First-principles data

## YZrB4 (P6/mmm)
LDA results
remark: without LO-TO splitting
highest optical phonon frequency at Γ: 761 1/cm

## SnCd4Se5 (I-4), +3% (001) biaxial strain
GGA-PBEsol results
total (electronic + ionic) dielectric constant: 13

## rock-salt TiN (Fm-3m), +1% biaxial strain in the (111) plane
PET-MAD-S 1.6 (machine-learned potential) results
ΔE vs. the undeformed cell: 2.522 meV per atom
direction-averaged in-plane stress σip (positive for tension): 4.218 GPa

## MgCuZn2 (Cmmm)
r²SCAN results
formation energy per atom: 0.0 eV atom⁻¹

## ordered Sn0.25Si0.75O2 (C2/m)
r²SCAN results
VRH shear modulus G: 177.2 GPa
VRH-averaged elastic modulus E: 439.8 GPa
isotropic Poisson ratio (VRH): 0.241
longitudinal sound speed in the polycrystalline material: 9.975 km/s
polycrystalline shear wave velocity: 5.829 km/s

## Sc4N3 (Pm-3m)
r²SCAN results
mean atomic volume: 13 A^3/atom

## TiRuRhAl (F-43m)
LDA results
mean atomic volume: 13 A^3/atom

## TiNbO4 (Cmmm)
GGA-PBEsol results
softest optical mode frequency at q = 0 (negative if unstable): 122.7 1/cm

## ZnCdHg3STe4 (Cm)
MACE-MPA-0 (machine-learned potential) results
compression modulus: 37 GPa

## NaClF2 (P6_3/mmc)
HSE results
calculated E_gap: 4.2 eV

## RbLuIn2I6 (R3)
HSE results
compression modulus: 10 GPa

## Al2Ga2Sb3P (Cmm2)
rev-vdW-DF2 results
formation energy per atom: -0.2 eV atom⁻¹

## BaPbLu4O8 (Amm2), +3% biaxial strain in the (001) plane
LDA (VWN) results
calculated E_gap: 2.7 eV

## La4Pt2Cu3Ag3 (Fmm2)
PET-OMat-S (machine-learned potential) results
highest Γ-point phonon frequency of the simulation cell: 200.6 1/cm

## GaAl5N3As3 (P3m1)
PET-OMAD-S (machine-learned potential) results
elastic tensor component C44: 33.09 GPa
isotropic Poisson ratio (VRH): 0.356
hardness (Vickers, empirical estimate): 4.741 GPa
longitudinal sound speed in the polycrystalline material: 5.862 km/s
polycrystalline shear wave velocity: 2.773 km/s
elastic Debye temperature θD: 368.9 K

## Hf4SiC2As (P-6m2)
GGA-PBEsol results
compression modulus: 176 GPa